Computed values

- Ca2MnIrO6 [P21/m, no. 11]: HSE06 calculated band gap Eg 1.18 eV